{"formula": "Lu2ScAlO6", "sg": "R3, #146", "case": "Zr_Sc center, substituted fraction x = 1/4", "xc": "PBEsol", "substitutional energy [eV]": 1.79}